DFT results

CaSr₅O₆ (space group C2/m)
functional: MACE-MPA-0 (machine-learned potential)
remark: without LO-TO splitting
highest phonon wavenumber at q = 0 (without LO–TO splitting): 417 cm^-1

Hg₃STe₂ (space group Cmc2₁)
functional: PET-OMat-S+D3(BJ) (machine-learned potential)
remark: without LO-TO splitting
highest phonon wavenumber at q = 0 (without LO–TO splitting): 249 cm^-1

Al₆Ga₂Fe (space group P-62m)
functional: SevenNet-l3i5 (machine-learned potential)
remark: without LO-TO splitting
highest phonon wavenumber at q = 0 (without LO–TO splitting): 347 cm^-1

Ru4Ni3 (space group C2/m)
functional: PET-OMat-S (machine-learned potential)
remark: without LO-TO splitting
highest phonon wavenumber at q = 0 (without LO–TO splitting): 250 cm^-1

TiTa2Mo6 (space group P-31m)
functional: EAM (force field)
remark: without LO-TO splitting
highest phonon wavenumber at q = 0 (without LO–TO splitting): 273 cm^-1

GaCuV₂ (space group P2₁/m)
functional: PBEsol
remark: without LO-TO splitting
highest phonon wavenumber at q = 0 (without LO–TO splitting): 318 cm^-1

Ga₃PtSr (space group I4mm)
functional: PBEsol
remark: without LO-TO splitting
highest phonon wavenumber at q = 0 (without LO–TO splitting): 205 cm^-1

Sc3Au2CuZn3 (space group P-62m)
functional: PBEsol
remark: without LO-TO splitting
highest phonon wavenumber at q = 0 (without LO–TO splitting): 237 cm^-1

CoIr₅ (space group P-62m)
functional: PBEsol
remark: not the ground state; without LO-TO splitting
highest phonon wavenumber at q = 0 (without LO–TO splitting): 220 cm^-1

AlIrFeNb (space group F-43m)
functional: PBEsol
remark: without LO-TO splitting
highest phonon wavenumber at q = 0 (without LO–TO splitting): 308 cm^-1

Ru4IrNiAl4 (space group P4mm)
functional: SevenNet-0 (machine-learned potential)
remark: without LO-TO splitting
highest phonon wavenumber at q = 0 (without LO–TO splitting): 356 cm^-1

CoNb₂Si₂ (space group C2/m)
functional: PBEsol
remark: without LO-TO splitting
highest phonon wavenumber at q = 0 (without LO–TO splitting): 487 cm^-1

Sn₂Au₂LaBa (space group P-3m1)
functional: PET-OMat-S (machine-learned potential)
remark: without LO-TO splitting
highest phonon wavenumber at q = 0 (without LO–TO splitting): 146 cm^-1

FeTi₃N (space group Cmcm)
functional: PBEsol
remark: without LO-TO splitting
highest phonon wavenumber at q = 0 (without LO–TO splitting): 558 cm^-1

ScTi5Co6 (space group Immm)
functional: PET-OMat-S (machine-learned potential)
remark: without LO-TO splitting
highest phonon wavenumber at q = 0 (without LO–TO splitting): 308 cm^-1

Zr₈Sc (space group P6/mmm)
functional: PBEsol
remark: without LO-TO splitting
highest phonon wavenumber at q = 0 (without LO–TO splitting): 190 cm^-1